r2SCAN+rVV10 run on NaPbOBr [P4/nmm] finished: theoretical band gap = 2.60 eV
r²SCAN run on hexagonal ThRu3B2 [P6/mmm] finished: formation energy = -0.55 eV/atom
r2SCAN+rVV10 run on tetragonal TiSiTe [P4/nmm] finished: formation energy = -0.70 eV/atom
r²SCAN run on orthorhombic Yb2TlPb2 [Cmmm] finished: shear modulus = 20 GPa, Young's modulus = 52 GPa
r2SCAN+D3 run on orthorhombic BaN2 [Pnma] finished: width of the clear window above the lowest plasmon = 0.00 eV, width of the hyperbolic range of photon energy = 0.00 eV, chroma C* = 48, lightness L* = 85, redness a* = -3, yellowness b* = 48
r²SCAN run on tetragonal MgCdIn [P4mm] finished: share of sunlight that a flat surface absorbs = 11 %, plasmonic quality −ε1/ε2 at 250 nm = 5.28, reflectance at 250 nm = 87 %, transmittance of daylight through a film 10 nm thick = 17 %, contrast of the reflectance between polarisations at 250 nm = 0 points
r2SCAN+rVV10 run on tetragonal Ti4Ag7Zn2Ga3 [P4/mmm] finished: density = 8.41 g/cm³, cohesive energy = 3.63 eV/atom, states at Fermi level = 0.492 per eV per atom
r2SCAN+rVV10 run on TlCaI3 [R-3] finished: change of the mean refractive index with pressure = 47.99 10⁻³ per GPa, largest acousto-optic figure of merit for longitudinal sound = 128.7 10⁻¹⁵ s³/kg, largest Brillouin figure n⁷p²/ρv = 1160.1 10⁻⁹ m² s/kg
r²SCAN run on orthorhombic Cs3CuPdS4 [Cmc2_1] finished: volume = 31.2 Å³/atom
r²SCAN run on orthorhombic Li2Ca(O2)2 [Pnnm] finished: volume = 11.2 Å³/atom
r²SCAN run on cubic LiPd2As [Fm-3m] finished: volume = 14.1 Å³/atom
PBEsol run on tetragonal IrBe2 [P4/nmm] finished: density = 11.78 g/cm³, states at Fermi level = 0.39 per eV per atom
r²SCAN run on cubic BaHgO3 [Pm-3m] finished: magnetic moment = 0.00 μB/atom
r²SCAN run on cubic YMgPt2 [Fm-3m] finished: magnetic moment = 0.00 μB/atom
time-dependent LDA run on cubic TcRuSi2 [Fm-3m] finished: main peak of electron energy loss by TDDFT = 24.3 eV
r²SCAN run on orthorhombic LuYSc2O6 [Pmn2_1] finished: bulk modulus = 180 GPa
r²SCAN run on CePtSn [F-43m] finished: density = 10.05 g/cm³, cohesive energy = 5.35 eV/atom
r²SCAN run on tetragonal Ti2Ge2SbTe [P4mm] finished: phonon-limited resistivity at 300 K along the best direction = 25.05 μΩ cm, ratio of the highest to the lowest resistivity by direction = 5.75, phonon-limited resistivity at 77 K by Ziman's formula in r2SCAN = 4.97 μΩ cm, rise of the phonon-limited resistivity with temperature at 300 K in r2SCAN = 0.37 % per K, Drude lifetime of the electrons at 300 K in r2SCAN = 14.2 fs, plasma energy in r2SCAN = 3.15 eV
r²SCAN run on VFeGe [F-43m] finished: formation energy = -0.12 eV/atom
r²SCAN run on LaBeSi [P-6m2] finished: theoretical band gap = 0.00 eV
LDA run on monoclinic LiPS4 [C2/m] finished: depth of absorption at 30.4 nm by TDDFT = 359.0 nm, depth of absorption at 58.4 nm by TDDFT = 20.0 nm, reflectance at 30.4 nm by TDDFT = 0.18 %, reflectance at 58.4 nm by TDDFT = 7.3 %, depth of absorption at 30.4 nm over that at 58.4 nm = 18.0
r²SCAN run on orthorhombic Ag2ZnSiO4 [C222] finished: theoretical least direct gap = 1.66 eV
HSE06 run on trigonal RbLa2SbO2 [P-3m1] finished: theoretical least direct gap = 0.37 eV, density = 5.86 g/cm³, energy above competing phases = 355 meV/atom
r2SCAN with independent particles and HSE06's gap run on orthorhombic SbIF2 [Amm2] finished: spread of the onset of absorption between polarisations = 1.65 eV